Simulation summary

We ran HISS on the (11-20) surface of RbCoBiCl6 (space group P312) (6.7 Å film) and found that its net magnetic moment μ is 0.3 μ_B/atom.

We ran GGA-PBEsol on a neutral H interstitial in Zr3TiN4 (space group Cmmm) (32-atom cell, from the pure elements) and found that its E_form is 1.4 eV.

We ran GGA-PBEsol on TiPt2Al (space group P4/mmm) and found that its minimum optical phonon frequency ω_min at the Γ point (imaginary modes negative) is 80.21 cm^-1.

When V12Al3Ge (space group Pmmm) is calculated with r²SCAN, the density of states within about 0.4 eV of the Fermi energy is 1.274 states/eV per atom.

When a sheet of PdSnSe4 (space group C2/m) (1 layer) is calculated with rVV10, the computed Eg is 0.5 eV.

When a (100)-oriented surface of ScTiN (space group Pnma) (film 10.6 angstroms in thickness) is calculated with PET-OMat-S (machine-learned potential) (remark: doubtful: the cells may differ in a second way, such as a distortion that only some of them made, so their differences needn't come from the stated change), the E_surf is 1.4 J/m².

We ran PET-MAD-S 1.6 (machine-learned potential) on Sc3RuGa2AlZn2 (space group Amm2) and found that its volume per atom is 17 A^3/atom.

We ran GGA-PBEsol on a (110)-oriented surface of Ti4IrCu (space group P4/mmm) (film 6.4 angstroms in thickness) and found that its computed Eg is 0.0 eV.